Computed values

EAM (force field) gives CoPt2Cu2 (space group P-3m1) a lowest zone-center optical phonon frequency (negative if imaginary) of 45.49 cm⁻¹.

vdW-DF2 predicts that YNi3B2 (space group P6/mmm) has a lowest zone-center optical phonon frequency (negative if imaginary) of 94.20 cm⁻¹.

PBEsol gives MgMn3Te4 (space group P-43m) (remark: not the ground state) a lowest zone-center optical phonon frequency (negative if imaginary) of 39.55 cm⁻¹.

SOGGA gives CaCuBi (space group F-43m) a lowest zone-center optical phonon frequency (negative if imaginary) of 130.9 cm⁻¹.

rVV10 gives C8H6IN (space group P-1) a lowest zone-center optical phonon frequency (negative if imaginary) of 36.88 cm⁻¹.

PBEsol gives MgY3Al2 (space group P4/mmm) a lowest zone-center optical phonon frequency (negative if imaginary) of 97.41 cm⁻¹.

PBEsol predicts that InCrGaF6 (space group C2) has a lowest zone-center optical phonon frequency (negative if imaginary) of 57.53 cm⁻¹.

PET-OMat-S+D3(BJ) (machine-learned potential) gives Zr2I5Cl (space group Amm2) a lowest zone-center optical phonon frequency (negative if imaginary) of 39.99 cm⁻¹.

MACE-MPA-0 (machine-learned potential) gives Ca4Au2O (space group P21/m) a lowest zone-center optical phonon frequency (negative if imaginary) of -30.11 cm⁻¹.

MACE-MPA-0 (machine-learned potential) predicts that Mg2In2O5 (space group P63/mmc) has a lowest zone-center optical phonon frequency (negative if imaginary) of 39.93 cm⁻¹.

PET-MAD-S 1.6 (machine-learned potential) predicts that SnZn5Se2Te4 (space group P3m1) has a lowest zone-center optical phonon frequency (negative if imaginary) of 24.35 cm⁻¹.

PBEsol gives Ir4Al5 (space group P-1) (remark: doubtful: it relaxed to a cell whose proportions differ from the given one's by over 8%) a lowest zone-center optical phonon frequency (negative if imaginary) of 78.46 cm⁻¹.

SevenNet-l3i5 (machine-learned potential) predicts that Ca4Mn4P4CN3 (space group I4mm) has a lowest zone-center optical phonon frequency (negative if imaginary) of 71.25 cm⁻¹.

PET-MAD-S 1.6 (machine-learned potential) gives CsNa2NbO4 (space group I-42m) a lowest zone-center optical phonon frequency (negative if imaginary) of 88.69 cm⁻¹.

PBEsol predicts that V2WFe (space group Fm-3m) has a lowest zone-center optical phonon frequency (negative if imaginary) of 232.8 cm⁻¹.

PBE0+SOC gives CaAuF5 (space group P-1) a lowest zone-center optical phonon frequency (negative if imaginary) of 55.91 cm⁻¹.